## YCu2AlGa in I4mm, at 5 GPa
PBEsol results
cell volume per atom: 16.1 Å3/atom

## AgZrNO in P4/mmm, at 2.5 GPa
HSE06 results
theoretical VBM–CBM gap: 0.00 eV

## MnCu$_5$P in P4/mmm
PBEsol results
cell volume per atom: 12.7 Å3/atom

## C3H5N3O8 in Cmc21
r2SCAN+rVV10 results
theoretical smallest valence-to-conduction band gap at the same k-point: 4.085 eV

## Sc4SbTe3 in Cmmm
HSE06 results
DOS within ~0.4 eV of E$_F$: 0.489 states/eV per atom

## BiAs$_5$S$_2$Te$_7$ in Cm
HSE06+D3(BJ) results
remark: doubtful
theoretical smallest valence-to-conduction band gap at the same k-point: 0.701 eV

## CdGa$_4$Sb$_4$Se in R3m, -1.6% isotropic strain within the (0001) plane
HSE06 results
theoretical smallest valence-to-conduction band gap at the same k-point: 0.824 eV
strain energy per atom: 6.128 meV atom⁻¹
half-trace of the in-plane stress tensor (compression negative): -2.023 GPa

## Pd$_7$Al$_3$ in C2/m, -1.6% isotropic strain within the (010) plane
MEAM (force field) results
strain energy per atom: 4.757 meV atom⁻¹
half-trace of the in-plane stress tensor (compression negative): -3.605 GPa

## PdCuAuIn in Pmmm, at 4.5 GPa
MS2 results
DOS within ~0.2 eV of E$_F$: 0.357 states/eV per atom
average v$_F$: 7.745 10⁵ m/s

## Sr$_2$Mn$_4$Si$_3$Ge in Amm2, at 4 GPa
PBEsol+DMFT results
highest long-lived on-site d-electron moment in the paramagnetic (PM) phase: 1.959 μ_B
largest unscreened (instantaneous) d-shell local moment: 2.624 μ_B

## Ti$_5$NbRu$_6$ in Immm
vdW-DF-cx results
remark: doubtful: it includes the strain energy of another functional's geometry
ΔH$_f$: -0.70 eV per atom

## InGa$_3$S$_4$ in R3m, at 2 GPa
MS0 results
hole eff. mass (directional harmonic avg.): 0.399 m_e

## α-O, +1% [010] uniaxial strain
rev-vdW-DF2 results
maximum site-projected spin moment: 0.808 μ_B

## Y3In2N5 in Immm
r2SCAN results
ΔH$_f$: -1.13 eV per atom

## CoPd$_2$ in Immm
SevenNet-0 (machine-learned potential) results
bulk modulus B: 183 GPa

## LaLuAl2O6 in P4/mmm
r2SCAN+rVV10 results
hole eff. mass (directional harmonic avg.): 0.867 m_e

## ScTi$_3$Si$_2$ in Fmm2
r2SCAN results
mass per unit volume: 4.109 g cm⁻³
mean nearest-neighbor separation: 2.619 angstrom
lattice parameter a: 5.003 angstrom
b: 9.037 angstrom
lattice constant c: 8.749 angstrom
average distance from the Sc site to its 15 nearest neighbors: 3.051 angstrom

## Hg$_3$PbTe$_4$ in Pm$\bar{3}$m
HSE06 results
theoretical VBM–CBM gap: 0.00 eV

## K$_2$TeI$_2$Br$_2$ in P4$_2$/mnm
PBEsol results
relative energy E$_{rel}$ (reference: Fmmm ordering): 12.13 meV atom⁻¹

## FePdSb in P4/nmm, up-down-up-down spin configuration
HSE12 results
theoretical VBM–CBM gap: 0.00 eV

## RuCo3Si8 in Cmmm, at 12 GPa
PBEsol results
cell volume per atom: 12.4 Å3/atom

## Sc$_4$BSb$_2$ in I4/mmm, -1% isotropic strain within the (100) plane
SevenNet-0 (machine-learned potential) results
strain energy per atom: 2.225 meV atom⁻¹
half-trace of the in-plane stress tensor (compression negative): -1.664 GPa

## Sn$_3$PtS$_6$Se$_2$ in C2/m
HSE06 results
theoretical smallest valence-to-conduction band gap at the same k-point: 1.821 eV

## VSn$_2$ in P6$_4$22
r2SCAN results
DOS within ~0.2 eV of E$_F$: 0.243 states/eV per atom
electron spin polarization in an energy window around E$_F$: -87.29 %
maximum site-projected spin moment: 1.192 μ_B